{"compound": "isolated slab with 8 metal-atom layers built from bulk ferroelectric Pca21 ZrO2 in the (101) orientation", "system": "biaxially strained by +1.5%, positive and negative faces capped with OH⁻ and H⁺ respectively, 1 of each per 38 Å² cell, polar axis [001]", "method": "r2SCAN on r2SCAN+rVV10 geometries", "remark": "not checked against measurements; the bare film is only metastable", "E(products) − E(reactants) per pair of charges put on the faces when the bare slab takes up H2O [eV]": -2.941}